First-principles data

We ran LAK on r2SCAN geometries on an O atom (bonded to 3 In and 1 Ga; 3.96 Å from the defect) at interstitial H (charge -1; as H on metal; nearest metals Zn at 1.6 Å, Zn at 1.9 Å, In at 2.5 Å, Zn at 2.7 Å and In at 2.8 Å) in amorphous phase of InGaZnO4 (3 K/ps quench) (remark: such values missed their lab check; a learned potential made the glass; usually not the lowest form at this charge; includes a lasting rearrangement of the glass) and found that its C_Q(¹⁷O) is 2.21 MHz.